First-principles data

Compound; Space group; System; Method; Maximum PM-phase persistent d-shell moment [μ_B]; Largest instantaneous d-electron local moment [μ_B]
MgLa2CrO6; R-3; -1.6% biaxial strain in the (0001) plane; PBEsol+DMFT; 1.943; 2.283